Computed values

HfO2 (Pca21), C on O's site next to interstitial H, in its lowest form at each charge by HSE06 (remark: its two charges lie on unlike sites or axes; not checked against measurements) -> defect level E(+1/-1) − E_v, hydrostatic strain with ΔV/V₀ = -1.5% 2.950 eV, defect level E(+1/-1) − E_v, hydrostatic strain with ΔV/V₀ = +1.5% 2.931 eV, Fermi level above E_V at which the stable charge state changes between +1 and -1, with -2% biaxial strain in the (001) plane 2.940 eV, Fermi level above E_V at which the stable charge state changes between +1 and -1, with +2% biaxial strain in the (001) plane 2.934 eV, (+1/-1) charge transition level above the VBM at -1% strain under uniaxial stress along [100] 2.956 eV, (+1/-1) charge transition level above the VBM at +1% strain under uniaxial stress along [100] 2.921 eV
3C-SiC (F-43m), vacancy of C, in its lowest form at each charge by HSE06 (remark: not checked against measurements) -> defect level E(+1/0) − E_v, hydrostatic strain with ΔV/V₀ = -1.5% 1.764 eV, defect level E(+1/0) − E_v, hydrostatic strain with ΔV/V₀ = +1.5% 1.802 eV, charge transition level ε(+1/0) relative to the VBM at -2% biaxial strain in the (001) plane, most favorable defect orientation 1.393 eV, charge transition level ε(+1/0) relative to the VBM at +2% biaxial strain in the (001) plane, most favorable defect orientation 1.549 eV, defect level E(+1/0) − E_v in the most stable orientation, uniaxially stressed along [110] to -1% strain 1.636 eV, defect level E(+1/0) − E_v in the most stable orientation, uniaxially stressed along [110] to +1% strain 1.722 eV